Computed values

SmCuO2 [R-3m] by BSE on r²SCAN → O K-edge linear dichroism 2.41 Mb, BSE core-exciton binding energy of the first O K-edge peak 0.8 eV
Sr2Zn(OH)6 [P21/c, No. 14] by BSE on r²SCAN → O K-edge linear dichroism 2.57 Mb, BSE core-exciton binding energy of the first O K-edge peak -0.3 eV
Li2SiO3 [Cmc21] by BSE on r²SCAN → O K-edge linear dichroism 1.596 Mb, BSE core-exciton binding energy of the first O K-edge peak 0.5 eV
Sc3AlO6 [R-3, No. 148] by BSE on r²SCAN → O K-edge linear dichroism 1.43 Mb, BSE core-exciton binding energy of the first O K-edge peak 1.1 eV
orthorhombic LaScO3 [Pnma, No. 62] by BSE on r²SCAN → O K-edge linear dichroism 1.12 Mb, BSE core-exciton binding energy of the first O K-edge peak 0.4 eV
dolomite-type MgSn(BO3)2 by BSE on r²SCAN → O K-edge linear dichroism 2.25 Mb, BSE core-exciton binding energy of the first O K-edge peak 1.7 eV
Ca2Al3O6F [P-1, No. 2] by BSE on r²SCAN → O K-edge linear dichroism 1.51 Mb, BSE core-exciton binding energy of the first O K-edge peak 0.0 eV
scheelite-type SrMoO4 [I41/a, No. 88] by BSE on r²SCAN → O K-edge linear dichroism 0.86 Mb, BSE core-exciton binding energy of the first O K-edge peak 2.9 eV
Ba8HfTi7O24 [I4mm, No. 107] by BSE on r²SCAN → O K-edge linear dichroism 1.13 Mb, BSE core-exciton binding energy of the first O K-edge peak 0.3 eV
ZnHPO4·H2O [P-1] by BSE on r²SCAN → O K-edge linear dichroism 2.10 Mb, BSE core-exciton binding energy of the first O K-edge peak -1.3 eV
Ta3O7F [Cmmm, No. 65] by BSE on r²SCAN → O K-edge linear dichroism 2.52 Mb, BSE core-exciton binding energy of the first O K-edge peak -0.2 eV
Lu3CuO6 [P-1, No. 2] by BSE on r²SCAN → O K-edge linear dichroism 4.54 Mb, BSE core-exciton binding energy of the first O K-edge peak 1.7 eV